{"compound": "TaVTe3", "space_group": "C2/m, No. 12", "method": "r²SCAN+rVV10", "net magnetic moment μ [Bohr magnetons per atom]": 0.00}